Calculated properties

HSE06 predicts that BaSr$_2$CoSi$_2$O$_8$ (P$\bar{3}$m1, trigonal) (remark: without LO-TO splitting) has a highest optical phonon frequency at Γ of 1023 cm-1.
GGA-PBEsol gives CaV$_2$PdO$_8$ (P$\bar{3}$, trigonal) a lowest optical-branch frequency at the BZ center (negative for an imaginary mode) of -47.14 cm-1, a mean clamped-ion dielectric constant of 5.985 and a polarization-averaged long-wavelength refractive index of 2.446.